Q: What does WC give for TaNbPd<sub>4</sub> (space group C2/m, No. 12)?
A: The N(E) within ~0.4 eV of E<sub>F</sub> is 0.629 states/eV per atom.

Task: estimate the DFT (PBEsol) result for WTa₅CN₅ (space group #156).
Answer: N(E) within ~0.4 eV of E<sub>F</sub> 0.221 states/eV per atom, G<sub>Hill</sub> 235.1 GPa, Hill-averaged Young's modulus 578.5 GPa, c<sub>11</sub> 655.6 GPa, c<sub>12</sub> 210.5 GPa and c<sub>13</sub> 168.2 GPa

Task: estimate the DFT (PBEsol) result for Hf<sub>2</sub>AlSiGe (space group Cm, No. 8).
Answer: N(E) within ~0.4 eV of E<sub>F</sub> 0.386 states/eV per atom, maximum phonon frequency at Γ (simulation cell) 427.3 cm^-1 and enthalpy of mixing ΔH<sub>mix</sub> from the Immm end members Hf<sub>2</sub>AlSi<sub>2</sub> and Hf<sub>2</sub>AlGe<sub>2</sub> 4.395 meV/atom

Q: What does DFT (PBEsol) give for PdSi2 (space group Fm-3m)?
A: The N(E) within ~0.4 eV of E<sub>F</sub> is 0.300 states/eV per atom.